Computed values

When Ti substituting for Ta (TiTa) in NaBa3TaO6 (R-3c) (at the chemical potential limit most favorable to the defect) is calculated with r²SCAN with HSE06 band edges, the formation energy with Fermi level at valence band top (charge +1) is -0.15 eV, the formation energy with Fermi level at valence band top (charge 0) is 0.89 eV and the formation energy with Fermi level at valence band top (charge -1) is 2.07 eV.